Simulation summary

Q: What does r²SCAN+rVV10 give for WMoIrO₉ [P4mm, tetragonal]?
A: The near-Fermi-level density of states (DOS, window half-width ≈ 0.4 eV) is 0.289 states/eV per atom.

Task: estimate the GFN1-xTB (tight binding) result for Si₂CGe [P3m1, trigonal] ([0001] axis strained uniaxially by -1.5%).
Answer: near-Fermi-level density of states (DOS, window half-width ≈ 0.4 eV) 0.087 states/eV per atom, E_strained − E_unstrained 2.465 meV/atom and uniaxial stress (+ tensile, − compressive) -3.412 GPa

Q: What does RPBE give for ordered W₀.₅Mo₂.₅CrN₄ [Cm, monoclinic]?
A: The near-Fermi-level density of states (DOS, window half-width ≈ 0.4 eV) is 0.458 states/eV per atom.

Q: What does rev-vdW-DF2 give for Pb₅ZnS₄Se₂ [Amm2, orthorhombic]?
A: The near-Fermi-level density of states (DOS, window half-width ≈ 0.4 eV) is 0.116 states/eV per atom.